Computed values

TiWPt₂Al₄ in Pmm2
functional: PET-MAD-S 1.6 (machine-learned potential)
volume: 15.2 Å3/atom